ordered Al0.5In0.5CuO2 in P-3m1, #164, -0.8% biaxial strain in the (0001) plane
functional: GGA-PBEsol
strain energy Es: 1.440 meV atom⁻¹
mean biaxial stress (tension positive): -1.917 GPa

Ga3AsP2O12 in C2, #5, +0.8% biaxial strain in the (001) plane
functional: r²SCAN
strain energy Es: 0.088 meV atom⁻¹
mean biaxial stress (tension positive): 0.527 GPa

In2AlAs3 in P3m1, #156, -2.4% uniaxial strain along [11-20]
functional: GGA-PBEsol
strain energy Es: 4.224 meV atom⁻¹
applied uniaxial stress (σ > 0 for tension): -2.074 GPa

MgZn3S3Se in R3m, +1.5% uniaxial strain along [1-100]
functional: PET-OMAD-S (machine-learned potential)
strain energy Es: 1.081 meV atom⁻¹
applied uniaxial stress (σ > 0 for tension): 1.138 GPa

LaHg2 in P6/mmm, #191, -3% biaxial strain in the (0001) plane, other dimensions held
functional: PET-OMat-S (machine-learned potential)
strain energy Es: 24.20 meV atom⁻¹
mean biaxial stress (tension positive): -5.211 GPa

ordered Mg0.5Zn0.5O in P-4m2, #115, +3.6% shear strain between [100] and [001]
functional: AM05
strain energy Es: 3.399 meV atom⁻¹
shear stress σs: 2.513 GPa

LiScF4 in R-3m, #166, +1.5% shear strain between [0001] and [1-100]
functional: PET-OMat-S (machine-learned potential)
strain energy Es: 0.215 meV atom⁻¹
shear stress σs: 0.433 GPa

stishovite (SiO2) in P4_2/mnm, #136, +1.2% shear strain between [100] and [001]
functional: non-SCC DFTB (tight binding)
strain energy Es: 0.947 meV atom⁻¹
shear stress σs: 3.378 GPa

ordered Sn0.25Ge0.625Si0.125 in P3m1, #156, +1.12% shear strain between [11-20] and [1-100]
functional: SevenNet-l3i5 (machine-learned potential)
strain energy Es: 0.226 meV atom⁻¹
shear stress σs: 0.247 GPa

Ga5AlN6 in P31m, #157, +1.5% biaxial strain in the (0001) plane
functional: GGA-PBE
strain energy Es: 6.446 meV atom⁻¹
mean biaxial stress (tension positive): 5.771 GPa

Zr2SnSiO8 in I-4m2, +2% biaxial strain in the (001) plane, other dimensions held
functional: rigid-ion Morse (force field)
strain energy Es: 15.33 meV atom⁻¹
mean biaxial stress (tension positive): 9.575 GPa

SnSSe in P-3m1, #164, +0.5% biaxial strain in the (0001) plane
functional: PET-MAD-S 1.6+D3(BJ) (machine-learned potential)
strain energy Es: 0.560 meV atom⁻¹
mean biaxial stress (tension positive): 0.726 GPa

IrPt3Si4 in Pm, #6, -2.25% biaxial strain in the (001) plane
functional: MACE-MPA-0 (machine-learned potential)
strain energy Es: 15.01 meV atom⁻¹
mean biaxial stress (tension positive): -7.335 GPa

HfZr2N3 in Immm, #71, -1% biaxial strain in the (100) plane
functional: PET-OMat-S (machine-learned potential)
strain energy Es: 3.340 meV atom⁻¹
mean biaxial stress (tension positive): -4.540 GPa

Ba2OS in R-3m, +2% biaxial strain in the (0001) plane, other dimensions held
functional: PBE+D3(BJ)
strain energy Es: 7.960 meV atom⁻¹
mean biaxial stress (tension positive): 2.262 GPa

CdZn2S3 in I-4m2, +2% biaxial strain in the (001) plane, other dimensions held
functional: PET-OMat-S (machine-learned potential)
strain energy Es: 7.067 meV atom⁻¹
mean biaxial stress (tension positive): 2.468 GPa

BaSrTi2O6 in R3m, +2% biaxial strain in the (0001) plane, other dimensions held
functional: GGA-PBEsol
strain energy Es: 10.19 meV atom⁻¹
mean biaxial stress (tension positive): 6.625 GPa

PdCo2NiO4 in P2/m, #10, -2.25% biaxial strain in the (100) plane, other dimensions held
functional: GGA-PBE
strain energy Es: 18.60 meV atom⁻¹
mean biaxial stress (tension positive): -13.51 GPa

Ge2Bi2Te5 in Cm, #8, -2% biaxial strain in the (010) plane
functional: PET-OMAD-S (machine-learned potential)
strain energy Es: 6.405 meV atom⁻¹
mean biaxial stress (tension positive): -1.755 GPa

ordered InGa0.5Al0.5O3 in Cm, #8, +6.75% shear strain between [001] and [010]
functional: GGA-PBEsol
strain energy Es: 5.488 meV atom⁻¹
shear stress σs: 2.234 GPa

Ti2Mo2CN in Imm2, #44, +0.8% biaxial strain in the (100) plane
functional: PET-OMat-S (machine-learned potential)
strain energy Es: 2.018 meV atom⁻¹
mean biaxial stress (tension positive): 3.226 GPa

YPt2Ga2 in I4/mmm, #139, -4.5% biaxial strain in the (110) plane
functional: PET-OMAD-S (machine-learned potential)
strain energy Es: 26.68 meV atom⁻¹
mean biaxial stress (tension positive): -3.173 GPa

YSc2N3 in P-3m1, #164, +2% uniaxial strain along [0001]
functional: PET-OMat-S+D3(BJ) (machine-learned potential)
strain energy Es: 5.304 meV atom⁻¹
applied uniaxial stress (σ > 0 for tension): 7.042 GPa

In4Se3S in P3m1, +1.5% biaxial strain in the (0001) plane, other dimensions held
functional: PBE+D3(BJ)
strain energy Es: 2.666 meV atom⁻¹
mean biaxial stress (tension positive): 1.242 GPa

Co2Cu in P-3m1, #164, -1.5% biaxial strain in the (0001) plane
functional: MEAM (force field)
strain energy Es: 5.436 meV atom⁻¹
mean biaxial stress (tension positive): -5.274 GPa

β-Si3N4 in P6_3/m, #176, +3% uniaxial strain along [0001]
functional: GFN1-xTB (tight binding)
strain energy Es: 9.781 meV atom⁻¹
applied uniaxial stress (σ > 0 for tension): 9.164 GPa

InGaAlAs3 in P3m1, -1.5% biaxial strain in the (0001) plane
functional: GGA-PBE
strain energy Es: 5.087 meV atom⁻¹
mean biaxial stress (tension positive): -2.089 GPa

TiSiC2 in P3m1, #156, +3% uniaxial strain along [1-100]
functional: GGA-PBE
strain energy Es: 8.797 meV atom⁻¹
applied uniaxial stress (σ > 0 for tension): 8.224 GPa

ordered ZnS0.6Se0.4 in R3m, #160, +2% uniaxial strain along [1-100], other dimensions held
functional: GGA-PBE
strain energy Es: 2.590 meV atom⁻¹
applied uniaxial stress (σ > 0 for tension): 2.051 GPa

SnO in Pmn2_1, #31, -3% biaxial strain in the (010) plane
functional: r²SCAN+rVV10
strain energy Es: 9.378 meV atom⁻¹
mean biaxial stress (tension positive): -2.815 GPa

PbFCl-type BiOBr, +1.5% uniaxial strain along [100], other dimensions held
functional: MACE-MPA-0+D3(BJ) (machine-learned potential)
strain energy Es: 1.832 meV atom⁻¹
applied uniaxial stress (σ > 0 for tension): 1.880 GPa

beta-CuCl, -3% biaxial strain in the (0001) plane
functional: GGA-PBEsol
strain energy Es: 6.800 meV atom⁻¹
mean biaxial stress (tension positive): -1.763 GPa